Simulation summary

Mn4FePtNi4 intermetallic (P4/m) was studied in HISS (remark: doubtful: it relaxed to a cell whose proportions differ from the given one's by over 8%), where its net magnetic moment μ equals 2.46 μ_B/atom.
elemental nitrogen (P-1) (uniaxial [010] strain of +0.75%) was studied in HSE06+D3(BJ), where its me* equals 1.21 m_0.
Within TASK, BaGe3Te4 (Pm) is found to have a directional harmonic mean hole mass ⟨1/mh*⟩⁻¹ of 0.362 m_0.
Within HSE06, Hf4ZrTiN4O6 (Cm) (under 6 GPa) is found to have a photon energy at which the absorption coefficient reaches 10 μm⁻¹ of 3.848 eV, a 589 nm reflectivity of 16.10 %, a real refractive index (589 nm) of 2.340, an optical constant k at λ = 589 nm of 0.000, a real refractive index (193 nm) of 2.585 and an optical constant k at λ = 193 nm of 1.035.
Within MACE-MPA-0 (machine-learned potential), lithium iodate (P63) (uniaxial [0001] strain of +2%, laterally clamped) is found to have a total energy per atom referenced to zero strain of 0.814 meV per atom and a stress along the uniaxial loading direction (positive for tension) of 0.943 GPa.
Within PBEsol, Hg3GeS2Se2 (Cmmm) is found to have a V/N of 21.2 Å³/atom.
Mg3MnO4 (Pmmm) was studied in MACE-MPA-0 (machine-learned potential), where its bulk modulus equals 138 GPa.
WRuNi2Ge2 (P4mm) was studied in HSE06, where its net magnetic moment μ equals 0.34 μ_B/atom.
Within HSE06, the lead zinc telluride PbZn4Te5 (I-4m2) is found to have a calculated energy band gap of 1.38 eV.
Within MACE-MPA-0 (machine-learned potential), Sc4RhLi2Ga (R-3m) is found to have a bulk modulus of 62 GPa.
Within r2SCAN, UCu2P2O10 (C2/m) is found to have a bulk modulus of 87 GPa.
Within HSE06+D3(BJ), octafluoronaphthalene (C10F8) (uniaxial [010] strain of +0.8%) is found to have a calculated energy band gap of 4.07 eV.
Within r2SCAN, the copper palladium carbide Cu3Pd3C2 (R32) is found to have a density of states within about 0.2 eV of the Fermi energy of 0.409 states/eV per atom.
Within GFN1-xTB (tight binding), the rhodium silicide Rh7Si (Fm-3m) is found to have a shear modulus (VRH average) of 92.92 GPa, an E_Hill of 240.1 GPa, a second-order elastic constant C11 of 285.4 GPa, a second-order elastic constant C12 of 146.3 GPa, a second-order elastic constant C44 of 112.8 GPa and a VRH Poisson's ratio of 0.292.
Ge2Zn2STe3 (P4/mmm) was studied in SevenNet-0 (machine-learned potential), where its lowest ω_opt(Γ) (< 0 if imaginary) equals -170.0 cm⁻¹.
Hf4Si5Ge3 (Cm) was studied in optB88-vdW, where its density of states within about 0.4 eV of the Fermi energy equals 0.305 states/eV per atom.